DFT results

compound, symmetry, case, method, theoretical band gap [eV]
Fe5Co2Ni3, P4/mmm, +3.38% shear strain between [001] and [110], PBEsol, 0.0
ordered RuGe0.25Si0.75, R3, +1% biaxial strain in the (0001) plane, LDA, 0.2